First-principles data

HgSnSeTe (P-6m2) was studied in HSEsol, where its calculated E_gap equals 0.0 eV.